Calculated properties

When V_O near the amorphous-Al2O3/ZnO(11-20) interface (within a-Al2O3, 4.2 Å beyond interface 1, first shell of 3 Al) is calculated with TASK (remark: one site in one model; one charge is only metastable; the same calculation in HSE06 missed its lab check), the defect transition level (+1/0) above E_V of ZnO is 2.79 eV.